First-principles data

[DD-PBE0] self-trapped holes (a peroxide at charge +2) in amorphous In-Ga-Zn oxide (In:Ga:Zn = 5:1:3), at most a few Å from an O site at E_VBM, starting coordination 1 × Zn (r = 1.89 Å) + 3 × In (r = 2.07, 2.24, 2.24 Å) (remark: a learned potential made the glass; not checked against measurements, and a related check on crystals missed; a single hole may be bound too weakly; one site in one model): Ec − ε(+/2+) = 1.13 eV, ε(+/2+) − Ev = 1.53 eV
[HSE06 hybrid DFT] hexagonal La2O3 [P-3m1], Hf on La's site next to Zr on La's site, charge +1, spin 1/2, about Cs symmetry, nucleus: O with 1 Zr at 2.05 Å and 3 La at 2.44 to 2.80 Å, part of the defect, 2.05 Å from the atom with the most spin (remark: this charge is never the stable one): net p-electron spin within the atom's projector augmented-wave sphere = 0.005 electrons